{"compound": "an extra Mo atom in amorphous Ta36Si14N50", "system": "relaxed from the largest voids, mean over sites", "method": "r2SCAN", "remark": "this method missed its lab check; a learned potential made the glass; the electronic state varies in some hops; the glass settled further at some sites; single hops understate the barrier to diffusion", "barrier of the easiest single hop [eV]": 1.54, "solution energy at the easiest hop's saddle (against bulk Mo) [eV]": 2.25}
{"compound": "La_i in amorphous TiN", "system": "initial guess: largest voids, structure relaxed, mean across sites", "method": "RPBE on r2SCAN geometries", "remark": "the same calculation in r2SCAN missed its lab check; a learned potential made the glass; single hops understate the barrier to diffusion", "barrier of the easiest single hop [eV]": 1.97, "solution energy at the easiest hop's saddle (against bulk La) [eV]": 2.65}
{"compound": "Zn_i in amorphous TaN", "system": "initial guess: largest voids, structure relaxed, mean across sites", "method": "r2SCAN", "remark": "this method missed its lab check; a learned potential made the glass; the glass settled further at some sites; single hops understate the barrier to diffusion", "barrier of the easiest single hop [eV]": 1.39, "solution energy at the easiest hop's saddle (against bulk Zn) [eV]": 2.70}
{"compound": "In_i in amorphous Ta₅₀Si₂₀N₃₀", "system": "initial guess: largest voids, structure relaxed, mean across sites", "method": "PBEsol on r2SCAN geometries", "remark": "the same calculation in r2SCAN missed its lab check; a learned potential made the glass; the glass settled further at some sites; single hops understate the barrier to diffusion", "barrier of the easiest single hop [eV]": 2.16, "solution energy at the easiest hop's saddle (against bulk In) [eV]": 3.74}
{"compound": "Ir_i in amorphous Ti₃₈B₂₅N₃₇", "system": "initial guess: largest voids, structure relaxed, mean across sites", "method": "r2SCAN", "remark": "this method missed its lab check; a learned potential made the glass; other atoms move most in some hops; the glass settled further at some sites; single hops understate the barrier to diffusion", "barrier of the easiest single hop [eV]": 1.87, "solution energy at the easiest hop's saddle (against bulk Ir) [eV]": 1.76}
{"compound": "Cu_i in amorphous Ta₄N₅", "system": "initial guess: largest voids, structure relaxed, mean across sites", "method": "PBEsol on r2SCAN geometries", "remark": "the same calculation in r2SCAN missed its lab check; a learned potential made the glass; the glass settled further at some sites; single hops understate the barrier to diffusion", "barrier of the easiest single hop [eV]": 1.14, "solution energy at the easiest hop's saddle (against bulk Cu) [eV]": 1.91}
{"compound": "Rh_i in amorphous TaN", "system": "initial guess: largest voids, structure relaxed, mean across sites", "method": "PBEsol on r2SCAN geometries", "remark": "the same calculation in r2SCAN missed its lab check; a learned potential made the glass; single hops understate the barrier to diffusion", "barrier of the easiest single hop [eV]": 1.96, "solution energy at the easiest hop's saddle (against bulk Rh) [eV]": 2.14}
{"compound": "Rh_i in amorphous Ta₇₅Si₂₅", "system": "initial guess: largest voids, structure relaxed, mean across sites", "method": "r2SCAN", "remark": "this method missed its lab check; a learned potential made the glass; single hops understate the barrier to diffusion", "barrier of the easiest single hop [eV]": 1.11, "solution energy at the easiest hop's saddle (against bulk Rh) [eV]": 0.98}
{"compound": "an extra Mo atom in amorphous Ru37Ta37N26", "system": "relaxed from the largest voids, mean over sites", "method": "PBEsol on r2SCAN geometries", "remark": "the same calculation in r2SCAN missed its lab check; a learned potential made the glass; single hops understate the barrier to diffusion", "barrier of the easiest single hop [eV]": 1.49, "solution energy at the easiest hop's saddle (against bulk Mo) [eV]": 2.35}
{"compound": "an extra Si atom in amorphous TaC", "system": "relaxed from the largest voids, mean over sites", "method": "r2SCAN", "remark": "this method missed its lab check; a learned potential made the glass; the glass settled further at some sites; single hops understate the barrier to diffusion", "barrier of the easiest single hop [eV]": 1.48, "solution energy at the easiest hop's saddle (against bulk Si) [eV]": 1.69}
{"compound": "Cu_i in amorphous TaN", "system": "initial guess: largest voids, structure relaxed, mean across sites", "method": "RPBE on r2SCAN geometries", "remark": "the same calculation in r2SCAN missed its lab check; a learned potential made the glass; single hops understate the barrier to diffusion", "barrier of the easiest single hop [eV]": 1.50, "solution energy at the easiest hop's saddle (against bulk Cu) [eV]": 2.66}
{"compound": "K_i in amorphous Ta₂N", "system": "initial guess: largest voids, structure relaxed, mean across sites", "method": "RPBE on r2SCAN geometries", "remark": "the same calculation in r2SCAN missed its lab check; a learned potential made the glass; single hops understate the barrier to diffusion", "barrier of the easiest single hop [eV]": 2.65, "solution energy at the easiest hop's saddle (against bulk K) [eV]": 6.11}
{"compound": "an extra Rh atom in amorphous TiB2", "system": "relaxed from the largest voids, mean over sites", "method": "PBEsol on r2SCAN geometries", "remark": "the same calculation in r2SCAN missed its lab check; a learned potential made the glass; the glass settled further at some sites; single hops understate the barrier to diffusion", "barrier of the easiest single hop [eV]": 2.07, "solution energy at the easiest hop's saddle (against bulk Rh) [eV]": 0.84}
{"compound": "Rh_i in amorphous WN", "system": "initial guess: largest voids, structure relaxed, mean across sites", "method": "PBEsol on r2SCAN geometries", "remark": "the same calculation in r2SCAN missed its lab check; a learned potential made the glass; the glass settled further at some sites; single hops understate the barrier to diffusion", "barrier of the easiest single hop [eV]": 1.39, "solution energy at the easiest hop's saddle (against bulk Rh) [eV]": 1.67}
{"compound": "Cu_i in amorphous Cu₅₀Ta₅₀", "system": "initial guess: largest voids, structure relaxed, mean across sites", "method": "RPBE on r2SCAN geometries", "remark": "the same calculation in r2SCAN missed its lab check; a learned potential made the glass; single hops understate the barrier to diffusion", "barrier of the easiest single hop [eV]": 0.81}
{"compound": "Cu_i in amorphous TiSi", "system": "initial guess: largest voids, structure relaxed, mean across sites", "method": "PBEsol on r2SCAN geometries", "remark": "the same calculation in r2SCAN missed its lab check; a learned potential made the glass; other atoms move most in some hops; single hops understate the barrier to diffusion", "barrier of the easiest single hop [eV]": 1.43, "solution energy at the easiest hop's saddle (against bulk Cu) [eV]": 1.41}
{"compound": "Hf_i in amorphous Ta₃₆Si₁₄N₅₀", "system": "initial guess: largest voids, structure relaxed, mean across sites", "method": "r2SCAN", "remark": "this method missed its lab check; a learned potential made the glass; the glass settled further at some sites; single hops understate the barrier to diffusion", "barrier of the easiest single hop [eV]": 2.88, "solution energy at the easiest hop's saddle (against bulk Hf) [eV]": 0.79}
{"compound": "Ni_i in amorphous Ni₅₀Zr₅₀", "system": "initial guess: largest voids, structure relaxed, mean across sites", "method": "r2SCAN", "remark": "this method missed its lab check; a learned potential made the glass; some hops end in hardly any well; single hops understate the barrier to diffusion", "barrier of the easiest single hop [eV]": 0.73}
{"compound": "Hf_i in amorphous Ti₃₇Al₂₇C₃₆", "system": "initial guess: largest voids, structure relaxed, mean across sites", "method": "PBEsol on r2SCAN geometries", "remark": "the same calculation in r2SCAN missed its lab check; a learned potential made the glass; single hops understate the barrier to diffusion", "barrier of the easiest single hop [eV]": 1.88, "solution energy at the easiest hop's saddle (against bulk Hf) [eV]": 1.44}
{"compound": "an extra Re atom in amorphous W2N", "system": "relaxed from the largest voids, mean over sites", "method": "PBEsol on r2SCAN geometries", "remark": "the same calculation in r2SCAN missed its lab check; a learned potential made the glass; the glass settled further at some sites; single hops understate the barrier to diffusion", "barrier of the easiest single hop [eV]": 1.82, "solution energy at the easiest hop's saddle (against bulk Re) [eV]": 2.56}
{"compound": "Mg_i in amorphous Ta₂N", "system": "initial guess: largest voids, structure relaxed, mean across sites", "method": "r2SCAN", "remark": "this method missed its lab check; a learned potential made the glass; the glass settled further at some sites; single hops understate the barrier to diffusion", "barrier of the easiest single hop [eV]": 2.15, "solution energy at the easiest hop's saddle (against bulk Mg) [eV]": 2.80}
{"compound": "Sn_i in amorphous Ta₃₆Si₁₄N₅₀", "system": "initial guess: largest voids, structure relaxed, mean across sites", "method": "r2SCAN", "remark": "this method missed its lab check; a learned potential made the glass; other atoms move most in some hops; the glass settled further at some sites; single hops understate the barrier to diffusion", "barrier of the easiest single hop [eV]": 2.48, "solution energy at the easiest hop's saddle (against bulk Sn) [eV]": 4.38}
{"compound": "an extra Pt atom in amorphous Ti37Al27C36", "system": "relaxed from the largest voids, mean over sites", "method": "PBEsol on r2SCAN geometries", "remark": "the same calculation in r2SCAN missed its lab check; a learned potential made the glass; single hops understate the barrier to diffusion", "barrier of the easiest single hop [eV]": 0.79, "solution energy at the easiest hop's saddle (against bulk Pt) [eV]": -0.77}
{"compound": "Cu_i in amorphous TaC", "system": "initial guess: largest voids, structure relaxed, mean across sites", "method": "PBEsol on r2SCAN geometries", "remark": "the same calculation in r2SCAN missed its lab check; a learned potential made the glass; other atoms move most in some hops; the glass settled further at some sites; single hops understate the barrier to diffusion", "barrier of the easiest single hop [eV]": 1.25, "solution energy at the easiest hop's saddle (against bulk Cu) [eV]": 0.91}